DFT results

| formula | space group | system | functional | remark | result | measured |
|---|---|---|---|---|---|---|
| Mg4GaSn3 | P4/mmm | neutral vacancy on the Sn sublattice (site 2 of 2), 32 atoms/cell | r²SCAN | - | average outward displacement of the defect's nearest neighbors -0.083 Å; maximum host-atom displacement Δr_max 0.160 Å | - |
| InGaO3 II | - | substitutional Co impurity at the Ga site, substituted fraction x = 1/8 | GGA-PBEsol | doubtful | theoretical largest Eg near the Fermi energy 0.808 eV | undoped InGaO3 (β-Ga2O3 type, C2/m): band gap 3.3 eV (approximate) |
| CaPdMnGe2(100) slab | I-4m2 | slab thickness = 4.1 Å | r²SCAN | - | average nearest-neighbour interatomic distance 2.589 Å; film thickness t from the outermost nuclear positions 3.518 Å; smallest interatomic separation 2.446 Å | - |
| Y5Te | - | (110)-cut slab, approximately 13 Å thick, with Lu on the outermost Y sites | r²SCAN | - | work function Φ 2.9 eV | - |
| La2AuP2O(110) slab | C2/m | slab thickness = 8.0 Å | HSE | - | ionization potential 3.2 eV | - |
| Ba5Sr2 | - | (11-20)-cut slab, thickness ≈ 10 Å, indexed as {110} in the underlying cubic cell | HSE | doubtful: this k-mesh is coarse for a metal | work function Φ 2.4 eV | - |
| Mg4IrCu | P4/mmm | neutral C in an interstitial position, 24 atoms/cell | r²SCAN | - | D(E) averaged from about 0.4 eV below to about 0.4 eV above EF 0.281 states/eV per atom | - |
| La2Se2HF | P-6m2 | substitutional Ti impurity at the La site (next to 3 H), substituted fraction x = 1/8 | GGA-PBEsol | doubtful: the moment doesn't fit the electron count, so bands are partly filled on this k-mesh | total magnetic moment per cell 0.749 Bohr magnetons; largest atomic spin magnetic moment 0.426 Bohr magnetons | - |